Calculated properties

InSb (indium antimonide), neutral Sb-on-In antisite defect, 32-atom supercell by DFT (PBE) (remark: doubtful: the moment doesn't fit the electron count, so bands are partly filled on this k-mesh) => calculated ε(lowest unoccupied) − ε(highest occupied) 0.000 eV
Ta (No. 229), (001)-oriented surface, 16.6 Å thick by DFT (PBEsol) => calculated bandgap energy 0.00 eV; vs lab value: bulk Ta (Im-3m): band gap = 0 eV (a metal, no gap)
HfSiO4 (Cmmm) by DFT (PBE) => cell length a 6.377 Å, b 6.579 Å, unit cell dimension c 2.980 Å
LaO (lanthanum oxide) (No. 225) by MACE-MPA-0 (machine-learned potential) => formation energy per atom -3.01 eV atom⁻¹
AlMoB MAB phase, neutral missing Al atom, 30-atom supercell by DFT (PBE) => density of electronic states g(E) within roughly 0.4 eV on either side of the Fermi level 0.254 states/eV per atom
orthorhombic ZnGeN2 by DFT (PBEsol) => calculated lowest direct bandgap 1.641 eV; vs lab value: band gap = 3.3 eV (orthorhombic, direct)
ordered Ga0.6Al0.4Sb (No. 44), (100)-oriented surface, 6.5 Å thick by DFT (PBEsol) => surface energy γ 0.62 J/m2
NiLiOS (No. 160), (11-20)-oriented surface, 6.1 Å thick by DFT (PBEsol) => workfunction 4.77 eV